HgO (space group P3221), Ta substituting for Hg, 16.7% Ta; HSE06; calculated gap between filled and empty levels 0.000 eV
CsVCl$_{6}$ (space group F$\bar{4}$3m), Se at the Cl position, 1 in 24; HSE06; calculated gap between filled and empty levels 1.001 eV; net spin moment of the cell 1 μB; largest spin moment on one atom 1.043 μB
CdHgSSe (space group Cm), neutral antisite Cd on the Hg sublattice (next to 3 S and 1 Se), 32-atom cell; PBEsol; calculated gap between filled and empty levels 0.000 eV
LiAg$_{3}$Cl$_{4}$ (space group I$\bar{4}$2m), S at the Cl position, 6.25% S; TASK; calculated gap between filled and empty levels 0.000 eV
Ge-I, substitutional Pd impurity, 1 in 54; rev-vdW-DF2; calculated gap between filled and empty levels 0.000 eV
Hf3ZrSeTe7, sheet; r2SCAN; calculated gap between filled and empty levels 0.040 eV
ordered Cd$_{0.5}$Hg$_{0.5}$S (space group I$\bar{4}$2d); LDA; calculated gap between filled and empty levels 0.000 eV
Mo3Te4 (space group R-3); r2SCAN (remark: doubtful); calculated gap between filled and empty levels 0.078 eV
ordered Ge$_{2.5}$Si$_{2.5}$C (space group P3m1); HSE06; calculated gap between filled and empty levels 0.000 eV
rhombohedral Bi$_{2}$Se$_{3}$ (space group R$\bar{3}$m), C at the Se position (3-fold site), 8.33% C; rVV10 (remark: doubtful: the moment doesn't fit the electron count, so bands are partly filled on this k-mesh); calculated gap between filled and empty levels 0.000 eV
Hf$_{2}$ZrTiAsS$_{7}$ (space group P1), middle pair; HSE06+D3(BJ); calculated gap between filled and empty levels 0.000 eV
Ba$_{9}$LaAu$_{4}$Bi$_{2}$ (space group C2/m), far pair; TM; calculated gap between filled and empty levels 0.000 eV
ordered WSe$_{0.75}$Te$_{1.25}$ (space group P3m1), Sb at the Te position (site 3 of 5), 1 in 15; DD-RSH-CAM; calculated gap between filled and empty levels 0.000 eV
AuAsO$_{3}$ (space group C2/m); PBEsol; calculated gap between filled and empty levels 0.000 eV
orthorhombic inverse perovskite Sr$_{3}$SiO, P at the O position, 25% P; r²SCAN0; calculated gap between filled and empty levels 0.000 eV
In$_{2}$Ga$_{2}$AsSb$_{3}$ (space group Amm2), Sn at the Ga position (next to 4 Sb), 12.5% Sn; HSE06; calculated gap between filled and empty levels 0.000 eV
Ba5Sr2Au2 (space group P-3m1), neutral Sr interstitial, 36-atom cell; PBEsol; calculated gap between filled and empty levels 0.000 eV
In$_{8}$Ga$_{8}$SiP$_{11}$Sb$_{4}$ (space group P3m1); WC; calculated gap between filled and empty levels 0.000 eV
MgLa$_{2}$GeO$_{6}$ (space group R$\bar{3}$), Eu at the La position, 1 in 6; DSH; calculated gap between filled and empty levels 6.949 eV; net spin moment of the cell 6 μB; largest spin moment on one atom 5.995 μB
CaMnC2O6 (space group R-3), Fe substituting for Mn, 1 in 4; HSE06; calculated gap between filled and empty levels 4.077 eV; net spin moment of the cell 19 μB; largest spin moment on one atom 4.613 μB
Ga$_{7}$N$_{3}$P$_{4}$ (space group Cm), Si at the Ga position (site 4 of 7), 1 in 21; PBEsol; calculated gap between filled and empty levels 0.000 eV
Ga8P3As4Sb (space group Pm), Sn substituting for As (site 2 of 4), 1 in 8; PBEsol; calculated gap between filled and empty levels 0.000 eV
In$_{2}$Ga$_{4}$P$_{5}$As (space group P3m1), Pb at the Ga position (site 2 of 4), 1 in 16; LDA; calculated gap between filled and empty levels 0.000 eV
CsK$_{3}$Mg$_{2}$Pb$_{2}$ (space group Pm); AM05; calculated gap between filled and empty levels 0.000 eV
HfZrTiPd$_{4}$As$_{4}$ (space group P1); PBEsol; calculated gap between filled and empty levels 0.000 eV
In$_{4}$PAsSb$_{2}$ (space group I$\bar{4}$2m), neutral Sb vacancy, 32-atom cell; r2SCAN (remark: doubtful: the moment doesn't fit the electron count, so bands are partly filled on this k-mesh); calculated gap between filled and empty levels 0.000 eV
In$_{7}$AlP$_{7}$As (space group Pm), neutral In vacancy (site 4 of 7), 32-atom cell; DSH (remark: doubtful: the step to a band edge, which was taken from another method's bands, may not hold here); calculated gap between filled and empty levels 0.000 eV
PbCdSn$_{2}$Se$_{4}$ (space group Pm), neutral native Sn interstitial, 32-atom cell; LDA (remark: doubtful: the cells may differ in a second way, such as a distortion that only some of them made, so their differences needn't come from the stated change); calculated gap between filled and empty levels 0.065 eV
Cu$_{4}$Zn$_{2}$Sn$_{2}$CSe$_{7}$ (space group P1), close pair; mBEEF; calculated gap between filled and empty levels 0.000 eV
Ga5NPAs3 (space group Imm2), C substituting for N, 1 in 5; PBEsol; calculated gap between filled and empty levels 0.000 eV
CdIn7P4As3Sb (space group P1), middle pair; r²SCAN+SOC; calculated gap between filled and empty levels 0.000 eV
ThTa$_{2}$O$_{7}$ (space group P$\bar{1}$), neutral O vacancy (site 7 of 7), 40-atom cell; DD-r²SCANH; calculated gap between filled and empty levels 2.654 eV